Q: What does MGGAC give for Zr8Rh2FeNi [P4212] (2 + 2 superlattice)?
A: The DOS near E_F (about ±0.4 eV) is 1.097 states/eV per atom.